Relaxed structures from a DFT study of Fe on Zn's site in ZnO (P63mc)

They can include metastable forms and reference structures, such as a clean host or a free molecule. Learned potentials proposed many of the starting structures, and made any amorphous part.

A periodic cell (FeO70Zn69, net moment 4 μB), relaxed in HSE06:
140
Lattice="0 11.2078 -5.2115 8.0885 -8.4059 -5.2115 -8.0885 -8.4059 -5.2115" pbc="T T T"
O -0.005 -9.347 -13.652
O 0.001 -3.737 -13.662
Zn -0.015 -7.48 -13.019
Zn -1.616 -4.669 -13.031
Zn 1.614 -4.677 -13.032
Zn -3.234 -1.869 -13.032
Zn 0.001 -1.87 -13.033
Zn 3.234 -1.87 -13.03
O 0.001 -13.074 -11.053
O -1.619 -10.277 -11.051
O 1.618 -10.274 -11.052
O -3.236 -7.471 -11.053
O 3.234 -7.473 -11.051
O -1.618 -4.669 -11.052
O 1.616 -4.671 -11.05
O -3.234 -1.868 -11.053
O 0 -1.87 -11.053
O 3.232 -1.871 -11.051
O -4.818 0.939 -11.072
O -1.608 0.934 -11.052
O 1.616 0.932 -11.051
O 4.84 0.93 -11.051
O -0.006 -7.475 -11.043
Fe -6.488 1.86 -10.455
Zn 0.01 -14.944 -10.431
Zn -1.617 -12.144 -10.425
Zn 1.619 -12.141 -10.427
Zn -0.001 -9.344 -10.423
Zn -1.621 -6.536 -10.422
Zn 1.615 -6.54 -10.428
Zn -3.235 -3.734 -10.426
Zn 0 -3.736 -10.425
Zn 3.233 -3.738 -10.425
Zn -4.848 -0.925 -10.431
Zn -1.617 -0.934 -10.427
Zn 1.616 -0.936 -10.425
Zn 4.848 -0.937 -10.424
Zn -3.219 1.873 -10.423
Zn 0.004 1.87 -10.424
Zn 3.228 1.869 -10.423
Zn 6.448 1.869 -10.419
O -3.229 -9.335 -8.452
O -4.846 -6.533 -8.452
O -4.855 -0.932 -8.451
O -1.617 -12.142 -8.446
O 1.618 -12.143 -8.447
O 0.002 -9.34 -8.444
O 3.234 -9.341 -8.446
O -1.616 -6.534 -8.443
O 1.618 -6.538 -8.447
O 4.853 -6.541 -8.445
O -6.47 -3.735 -8.447
O -3.234 -3.732 -8.447
O 0 -3.734 -8.445
O 3.235 -3.736 -8.445
O 6.469 -3.74 -8.446
O -1.618 -0.932 -8.447
O 1.616 -0.934 -8.445
O 4.85 -0.936 -8.444
O -6.49 1.858 -8.426
O -3.24 1.867 -8.444
O -0.002 1.869 -8.443
O 3.23 1.869 -8.444
O 6.463 1.868 -8.442
O -4.855 4.667 -8.444
O -1.619 4.669 -8.446
O 1.618 4.672 -8.446
O 4.854 4.67 -8.448
Zn -4.842 -10.276 -7.834
Zn -1.616 -10.274 -7.819
Zn 1.618 -10.276 -7.819
Zn 4.85 -10.275 -7.818
Zn -3.233 -7.47 -7.819
Zn 0.001 -7.472 -7.821
Zn 3.234 -7.473 -7.82
Zn -4.851 -4.667 -7.821
Zn -1.618 -4.667 -7.818
Zn 1.616 -4.671 -7.821
Zn 4.852 -4.673 -7.821
Zn -6.47 -1.867 -7.82
Zn -3.237 -1.864 -7.821
Zn -0.002 -1.867 -7.817
Zn 3.232 -1.869 -7.817
Zn 6.465 -1.873 -7.818
Zn -4.863 0.935 -7.822
Zn -1.621 0.935 -7.82
Zn 1.614 0.933 -7.817
Zn 4.846 0.933 -7.819
Zn -3.237 3.735 -7.819
Zn 0 3.738 -7.82
Zn 3.236 3.738 -7.822
Zn -1.62 6.536 -7.819
Zn 1.618 6.54 -7.819
O -6.448 -7.443 -5.859
O -3.228 -7.467 -5.84
O 0.004 -7.471 -5.84
O 3.238 -7.472 -5.839
O 6.477 -7.473 -5.84
O -4.847 -4.66 -5.842
O -1.615 -4.666 -5.839
O 1.618 -4.669 -5.841
O 4.855 -4.671 -5.842
O -3.235 -1.863 -5.841
O 0 -1.866 -5.837
O 3.234 -1.867 -5.837
O -1.618 0.935 -5.84
O 1.618 0.933 -5.836
O -3.239 3.732 -5.839
O 0.002 3.738 -5.841
O 3.236 3.739 -5.842
O -1.628 6.527 -5.84
O 1.619 6.543 -5.839
O -0.041 9.316 -5.829
Zn -4.839 -6.524 -5.211
Zn -1.611 -6.534 -5.214
Zn 1.621 -6.536 -5.214
Zn 4.857 -6.538 -5.215
Zn -3.231 -3.729 -5.213
Zn 0.002 -3.734 -5.212
Zn 3.237 -3.738 -5.218
Zn -4.854 -0.934 -5.214
Zn -1.618 -0.932 -5.213
Zn 1.616 -0.934 -5.207
Zn 4.855 -0.933 -5.218
Zn -3.239 1.864 -5.214
Zn -0.001 1.87 -5.218
Zn 3.236 1.871 -5.219
Zn -1.621 4.662 -5.214
Zn 1.62 4.673 -5.215
Zn -0.011 7.451 -5.207
O -3.237 -3.736 -3.233
O -0.001 -3.737 -3.232
O 3.236 -3.739 -3.239
O -1.62 -0.935 -3.232
O 1.614 -0.935 -3.222
O -0.003 1.87 -3.239
Zn -0.008 -1.872 -2.602
Zn -1.617 0.934 -2.608
Zn 1.621 0.945 -2.622
Zn 0.001 3.737 -2.609

A periodic cell (FeO70Zn69, net moment 4 μB), relaxed in HSE06:
140
Lattice="0 11.2078 -5.2115 8.0885 -8.4059 -5.2115 -8.0885 -8.4059 -5.2115" pbc="T T T"
O 0.002 -3.735 -13.664
O 0.062 -9.377 -13.638
Zn -0.001 -7.444 -13.029
Zn -1.614 -4.672 -13.037
Zn 1.618 -4.666 -13.036
Zn -3.229 -1.871 -13.032
Zn 0.002 -1.869 -13.03
Zn 3.235 -1.869 -13.03
O 0.004 -13.066 -11.061
O -1.608 -10.275 -11.059
O 1.617 -10.273 -11.145
O -3.229 -7.475 -11.052
O 0.007 -7.479 -11.061
O 3.229 -7.48 -11.061
O -1.612 -4.674 -11.058
O 1.618 -4.674 -11.059
O 0.003 -1.869 -11.055
O 3.232 -1.869 -11.055
O -1.614 0.937 -11.054
O 4.849 0.937 -11.054
O -3.234 -1.867 -11.043
O -4.852 0.934 -11.045
O 1.617 0.934 -11.044
Zn -4.844 -0.929 -10.464
Zn -0.002 -14.943 -10.429
Zn 1.618 -12.165 -10.414
Zn -1.623 -12.145 -10.42
Zn -0.021 -9.327 -10.413
Zn -1.615 -6.537 -10.425
Zn 1.618 -6.531 -10.418
Zn -3.225 -3.741 -10.434
Zn 0.004 -3.736 -10.426
Zn 3.232 -3.736 -10.426
Zn -1.608 -0.93 -10.431
Zn 1.618 -0.935 -10.42
Zn 4.843 -0.93 -10.431
Zn -6.471 1.877 -10.436
Zn -3.228 1.875 -10.434
Zn 0.001 1.871 -10.419
Zn 3.234 1.871 -10.419
Zn 6.463 1.875 -10.434
O 1.618 -12.133 -8.457
O 0.01 -9.343 -8.456
O 3.227 -9.342 -8.456
O -4.858 -6.53 -8.451
O -3.238 -3.735 -8.451
O 6.475 -3.735 -8.451
O -6.47 1.861 -8.454
O -3.24 1.856 -8.452
O 6.476 1.857 -8.452
O -4.854 4.67 -8.453
O -1.614 -12.141 -8.446
O -3.231 -9.339 -8.447
O -1.615 -6.54 -8.449
O 1.618 -6.537 -8.446
O 4.852 -6.539 -8.449
O -6.47 -3.662 -8.424
O 0 -3.735 -8.448
O 3.236 -3.735 -8.448
O -4.916 -0.973 -8.425
O -1.627 -0.933 -8.449
O 1.618 -0.935 -8.443
O 4.863 -0.933 -8.449
O -0.001 1.868 -8.44
O 3.237 1.868 -8.44
O -1.62 4.667 -8.443
O 1.618 4.669 -8.434
O 4.856 4.668 -8.443
Zn -4.85 -10.271 -7.823
Zn -1.614 -10.273 -7.819
Zn 1.619 -10.274 -7.801
Zn 4.851 -10.273 -7.819
Zn -3.233 -7.471 -7.824
Zn 0.003 -7.47 -7.814
Zn 3.234 -7.47 -7.813
Zn -4.828 -4.686 -7.818
Zn -1.609 -4.674 -7.82
Zn 1.618 -4.668 -7.814
Zn 4.846 -4.673 -7.82
Fe -6.472 -1.867 -7.829
Zn -3.208 -1.882 -7.816
Zn 0.001 -1.869 -7.819
Zn 3.235 -1.869 -7.819
Zn 6.444 -1.882 -7.816
Zn -1.614 0.935 -7.818
Zn 1.618 0.932 -7.819
Zn 4.851 0.935 -7.818
Zn -4.851 0.961 -7.817
Zn -3.238 3.734 -7.825
Zn -0.003 3.734 -7.819
Zn 3.239 3.735 -7.82
Zn -1.623 6.535 -7.821
Zn 1.618 6.539 -7.825
O -4.857 -4.66 -5.85
O -6.471 -7.466 -5.846
O -3.236 -7.467 -5.845
O 0.001 -7.472 -5.838
O 3.234 -7.471 -5.838
O 6.471 -7.466 -5.845
O -1.62 -4.668 -5.842
O 1.617 -4.67 -5.834
O 4.855 -4.668 -5.841
O -3.245 -1.869 -5.848
O -0.004 -1.87 -5.84
O 3.239 -1.87 -5.84
O -1.624 0.931 -5.84
O 1.617 0.93 -5.839
O -3.242 3.731 -5.846
O 0 3.736 -5.83
O 3.235 3.736 -5.83
O -1.62 6.538 -5.832
O 1.617 6.539 -5.825
O -0.002 9.341 -5.834
Zn 1.618 4.661 -5.252
Zn -0.011 7.477 -5.253
Zn -4.852 -6.537 -5.217
Zn -1.616 -6.537 -5.213
Zn 1.617 -6.537 -5.207
Zn 4.851 -6.537 -5.213
Zn -3.23 -3.739 -5.209
Zn 0 -3.737 -5.209
Zn 3.235 -3.737 -5.209
Zn -4.833 -0.921 -5.201
Zn -1.617 -0.936 -5.213
Zn 1.617 -0.94 -5.216
Zn 4.851 -0.936 -5.213
Zn -3.238 1.868 -5.213
Zn -0.002 1.858 -5.221
Zn 3.237 1.858 -5.222
Zn -1.629 4.664 -5.223
O -3.238 -3.735 -3.234
O -0.002 -3.737 -3.225
O 3.239 -3.737 -3.225
O -1.621 -0.933 -3.235
O 1.618 -0.936 -3.233
O 0.006 1.876 -3.239
Zn -0.003 -1.865 -2.612
Zn -1.618 0.935 -2.612
Zn 1.618 0.929 -2.612
Zn -0.024 3.72 -2.606

A periodic cell (FeO70Zn69, charge +1, net moment 5 μB), relaxed in HSE06:
140
Lattice="0 11.2078 -5.2115 8.0885 -8.4059 -5.2115 -8.0885 -8.4059 -5.2115" pbc="T T T"
O 0.004 -9.332 -13.667
O 0.005 -3.744 -13.667
Zn -0.022 -7.485 -13.019
Zn -1.62 -4.668 -13.027
Zn 1.617 -4.645 -13.017
Zn -3.226 -1.873 -13.039
Zn 0.003 -1.868 -13.029
Zn 3.232 -1.868 -13.029
O 0.009 -13.085 -11.06
O -1.611 -10.272 -11.053
O 1.617 -10.272 -11.057
O 0.009 -7.466 -11.062
O 3.226 -7.466 -11.062
O -1.614 -4.668 -11.053
O 1.617 -4.679 -11.061
O -3.236 -1.857 -11.056
O 0.003 -1.874 -11.053
O 3.233 -1.874 -11.053
O -1.627 0.928 -11.054
O 1.617 0.927 -11.051
O 4.862 0.928 -11.054
O -3.229 -7.471 -11.047
O -4.917 0.971 -11.03
Zn -0.024 -14.927 -10.424
Zn -1.613 -12.141 -10.431
Zn 1.617 -12.135 -10.425
Zn 0.003 -9.338 -10.423
Zn -1.614 -6.534 -10.423
Zn 1.617 -6.537 -10.404
Zn -3.231 -3.734 -10.429
Zn 0.002 -3.737 -10.416
Zn 3.233 -3.737 -10.416
Zn -4.85 -0.964 -10.424
Zn -1.609 -0.94 -10.42
Zn 1.617 -0.938 -10.417
Zn 4.844 -0.94 -10.42
Fe -6.471 1.868 -10.435
Zn -3.207 1.878 -10.421
Zn 0.002 1.861 -10.424
Zn 3.233 1.861 -10.424
Zn 6.442 1.879 -10.421
O -1.612 -12.146 -8.452
O -6.471 -3.731 -8.455
O -4.857 -0.926 -8.455
O -6.471 1.868 -8.539
O -3.243 1.867 -8.453
O 6.478 1.867 -8.453
O -4.858 4.661 -8.455
O 1.617 -12.145 -8.449
O -3.233 -9.343 -8.437
O 0.002 -9.339 -8.447
O 3.233 -9.339 -8.447
O -4.854 -6.538 -8.44
O -1.614 -6.537 -8.447
O 1.617 -6.536 -8.437
O 4.848 -6.536 -8.447
O -3.235 -3.732 -8.45
O 0.002 -3.735 -8.441
O 3.233 -3.735 -8.441
O 6.47 -3.732 -8.45
O -1.619 -0.933 -8.442
O 1.617 -0.935 -8.437
O 4.854 -0.933 -8.442
O -0.003 1.864 -8.444
O 3.238 1.864 -8.444
O -1.622 4.667 -8.449
O 1.617 4.665 -8.445
O 4.857 4.667 -8.449
Zn -4.844 -10.279 -7.859
Zn -1.608 -10.28 -7.825
Zn 1.617 -10.277 -7.818
Zn 4.843 -10.28 -7.825
Zn -3.227 -7.469 -7.828
Zn 0.001 -7.473 -7.813
Zn 3.234 -7.473 -7.813
Zn -4.853 -4.662 -7.831
Zn -1.617 -4.667 -7.82
Zn 1.617 -4.668 -7.808
Zn 4.852 -4.667 -7.82
Zn -6.471 -1.871 -7.819
Zn -3.234 -1.868 -7.819
Zn 0 -1.868 -7.811
Zn 3.235 -1.868 -7.811
Zn 6.469 -1.868 -7.819
Zn -4.832 0.921 -7.808
Zn -1.616 0.932 -7.815
Zn 1.617 0.934 -7.815
Zn 4.85 0.932 -7.815
Zn -3.233 3.737 -7.815
Zn -0.002 3.733 -7.823
Zn 3.237 3.733 -7.823
Zn -1.628 6.533 -7.827
Zn 1.617 6.529 -7.831
O -6.471 -7.546 -5.82
O -3.243 -7.478 -5.845
O -0.004 -7.479 -5.836
O 3.238 -7.479 -5.836
O 6.478 -7.478 -5.845
O -4.863 -4.679 -5.848
O -1.624 -4.672 -5.839
O 1.617 -4.673 -5.828
O 4.858 -4.672 -5.839
O -3.243 -1.867 -5.841
O -0.003 -1.869 -5.827
O 3.238 -1.869 -5.827
O -1.625 0.935 -5.836
O 1.617 0.936 -5.83
O -3.24 3.738 -5.842
O -0.004 3.74 -5.841
O 3.239 3.739 -5.841
O -1.617 6.549 -5.845
O 1.617 6.547 -5.846
O 0.063 9.377 -5.818
Zn -4.83 -6.522 -5.212
Zn -1.615 -6.538 -5.217
Zn 1.617 -6.546 -5.214
Zn 4.849 -6.538 -5.217
Zn -3.241 -3.735 -5.22
Zn -0.004 -3.742 -5.215
Zn 3.239 -3.742 -5.215
Zn -4.857 -0.932 -5.211
Zn -1.625 -0.934 -5.215
Zn 1.617 -0.934 -5.22
Zn 4.86 -0.934 -5.215
Zn -3.24 1.872 -5.212
Zn -0.006 1.872 -5.218
Zn 3.24 1.872 -5.218
Zn -1.622 4.672 -5.218
Zn 1.617 4.666 -5.224
Zn -0.004 7.442 -5.213
O -3.242 -3.741 -3.241
O -0.003 -3.736 -3.225
O 3.238 -3.736 -3.225
O -1.62 -0.937 -3.226
O 1.617 -0.935 -3.218
O 0 1.868 -3.228
Zn -0.009 -1.873 -2.647
Zn -1.626 0.937 -2.617
Zn 1.617 0.943 -2.649
Zn -0.001 3.744 -2.619
